DFT results

rVV10 gives monoclinic C6Cl2N2S4 (space group No. 14) (biaxial ε∥ = +2.4%, (001) plane) (remark: doubtful) a direction-averaged hole mass mh (harmonic mean) of 3.619 m0.

rVV10 gives triclinic C4Cl4S3 (space group No. 2) (P = 3 GPa) a direction-averaged hole mass mh (harmonic mean) of 3.248 m0.

HISS predicts that Sr6LiMgIn4 (space group C2/m) (-0.5% uniaxial strain along [100]) has a theoretical VBM–CBM gap of 0.0 eV.

r2SCAN predicts that MnAgIn2Te4 (space group I-42m) (-3% biaxial strain in the (001) plane) has a density of states within about 0.2 eV of the Fermi energy of 0.341 states/eV per atom, a degree of spin polarisation around EF of -74.66 % and a maximum site-projected spin moment of 4.084 μ_B.

r2SCAN gives monoclinic Ti3V2N4 (space group No. 12) (P = 16 GPa) an a of 9.578 angstrom, a b-axis length of 2.894 angstrom, a unit-cell parameter c of 7.231 angstrom, a density of 5.896 g cm⁻³, an average nearest-neighbour interatomic distance of 1.995 angstrom and a minimum first-shell coordination distance d_min of V of 1.941 angstrom.

r2SCAN predicts that rhombohedral KInO2 (space group No. 166) has a formation energy from the elements of -1.5 eV atom⁻¹.

GLLB-SC predicts that tetragonal WOBr4 (space group No. 79) (biaxial ε∥ = -1.5%, (001) plane) has a direction-averaged hole mass mh (harmonic mean) of 0.801 m0.

PBEsol gives In3AlSbP2As (space group Ima2) (+2% biaxial strain in the (001) plane) (remark: doubtful: the gap is so narrow that the bands may be crossed or inverted) a theoretical VBM–CBM gap of 0.1 eV.

GFN1-xTB (tight binding) predicts that orthorhombic ordered Ga0.25Al0.75P (space group No. 25) (biaxial ε∥ = +1.5%, (100) plane) has a cell volume per atom of 22 Å³/atom.

PET-OMat-S (machine-learned potential) gives tetragonal TaMo2B2 (space group No. 127) (biaxial ε∥ = +1.6%, (001) plane) a strain energy of 9.052 meV/atom and an average in-plane stress (σxx + σyy)/2 (tensile > 0) of 7.232 GPa.

r2SCAN gives hexagonal Fe6AlGe2 (space group No. 189) (remark: doubtful) a formation energy from the elements of 0.0 eV atom⁻¹.

r2SCANh gives monoclinic Y3ScGa4O12 (space group No. 6) (in the Y3ScAl4O12 lattice) a theoretical VBM–CBM gap of 6.6 eV.

PBEsol predicts that PtAuPb2 (space group P-3m1) has a density of states within about 0.2 eV of the Fermi energy of 0.440 states/eV per atom and a mean Fermi velocity ⟨vF⟩ of 8.566 10⁵ m/s.

PET-OMat-S (machine-learned potential) gives monoclinic PbSi7C2 (space group No. 8) (remark: without LO-TO splitting) a highest phonon wavenumber at q = 0 (without LO–TO splitting) of 743 cm^-1.

PET-MAD-S 1.6 (machine-learned potential) gives trigonal ZrNbCAs (space group No. 156) an incompressibility of 166 GPa.

M06-HF gives trigonal ordered AgIn0.5Ga0.5O2 (space group No. 162) a median energy of optical transitions of 16.45 eV.